Computed values

2H-WS2 (P63/mmc), Nb on W's site next to interstitial H, 2H polytype, at the measured lattice, charge 0, C2v symmetry, local vibrational mode: the highest of 5 by r2SCAN → Δω_harm (H→D at the defect) -470.6 cm^-1, harmonic isotopic frequency ratio ω_H/ω_D (D substituted for the H atom of the defect) 1.410